DFT results

When Al on Si's site next to Se on Si's site in diamond cubic Si (space group Fd-3m) (net spin 0 μB at charge +1 and 1 μB at charge 0) is calculated with HSE06 hybrid DFT (remark: such barriers missed their lab check, and real ones can be far lower), the Marcus capture barrier (electron capture at charge +1) is 0.15 eV.